Simulation summary

When the (V_O + Cl) complex near the SiO2/Si0.75Ge0.25(001) interface with Si0.75Ge0.25 coherently strained to Si (distance from interface 1 into the Si0.75Ge0.25: 0.3 Å) is calculated with HSE (remark: one site in one model; not checked against measurements), the E_pass (vs. Cl2 molecules, EF at Si0.75Ge0.25 midgap, exothermic if negative) is -1.29 eV and the ΔE_pass for HCl → 1/2 H2 passivation (exothermic < 0), EF at midgap of Si0.75Ge0.25 is -0.31 eV.
When the oxygen vacancy with an added chlorine atom near the interface of amorphous HfO2 deposited on monolayer WSe2 (2.0 Å into the a-HfO2 from interface 1) is calculated with HISS (remark: one site in one model; the defect moves or rebonds away from this site; includes a wider rearrangement of the stack; a lower structure may be missing; not checked against measurements), the E_pass with Cl2 molecules, EF at midgap of monolayer WSe2, negative means exothermic is -2.89 eV and the passivation reaction energy (negative if exothermic) from HCl, releasing 1/2 H2 (Fermi level at mid-gap of monolayer WSe2) is -1.87 eV.
When a Si dangling bond (backed by two Si and one Ge) with added Cl near the interface of HfO2/SiO2 on Si0.5Ge0.5(001) strained to Si (0.6 Å beneath interface 1 in Si0.5Ge0.5, upper (001) Si0.5Ge0.5–SiO2 interface) is calculated with HSE (remark: one site in one model; the site was built around H, so may be tight; a lower structure may be missing; not checked against measurements), the E_pass (vs. Cl2 molecules, EF at Si0.5Ge0.5 midgap, exothermic if negative) is -2.66 eV and the ΔE_pass for HCl → 1/2 H2 passivation (exothermic < 0), EF at midgap of Si0.5Ge0.5 is -1.68 eV.
We ran r²SCAN on an O vacancy with added Cl near the interface of monoclinic HfO2(001) on amorphous SiO2 (0.7 Å into the monoclinic HfO2 from interface 1) (remark: one site in one model; the defect moves or rebonds away from this site; not checked against measurements) and found that its passivation reaction energy (negative if exothermic) exchanging atoms with Cl2 molecules (Fermi level at mid-gap of monoclinic HfO2) is -0.94 eV and its passivation reaction energy (negative if exothermic) from HCl, releasing 1/2 H2 (Fermi level at mid-gap of monoclinic HfO2) is 0.03 eV.
We ran HSE on a Ge dangling bond (backed by three Ge) with added Cl near the interface of HfO2 on Ge(001) (0.4 Å into the Ge from interface 1, the upper (001) face of Ge against HfO2) (remark: one site in one model; the site was built around H, so may be tight; a lower structure may be missing; not checked against measurements) and found that its passivation reaction energy referenced to molecular Cl2 (EF at Ge mid-gap, negative = exothermic) is -0.31 eV and its reaction energy ΔE of defect + HCl → passivated defect + 1/2 H2 (Fermi level at Ge midgap, negative when exothermic) is 0.67 eV.
When an In dangling bond (backed by two P and one O) with added Cl near the interface of HfO2 on In-terminated InP(001) (1.0 Å into the InP from interface 2, the lower cation-terminated (001) face of InP against HfO2) is calculated with r²SCAN (remark: one site in one model; the site was built around H, so may be tight; a lower structure may be missing; the passivant also bonds to other atoms; not checked against measurements), the E_pass (vs. Cl2 molecules, EF at InP midgap, exothermic if negative) is -1.41 eV and the ΔE_pass for HCl → 1/2 H2 passivation (exothermic < 0), EF at midgap of InP is -0.44 eV.
We ran r²SCAN on near-interfacial V_O (Cl added) in Si4O5N2/Si(001) (0.3 Å into the a-Si4O5N2 from interface 1) (remark: one site in one model; its depth differs with its charge; not checked against measurements) and found that its passivation reaction energy referenced to molecular Cl2 (EF at Si mid-gap, negative = exothermic) is -0.81 eV and its reaction energy ΔE of defect + HCl → passivated defect + 1/2 H2 (Fermi level at Si midgap, negative when exothermic) is 0.16 eV.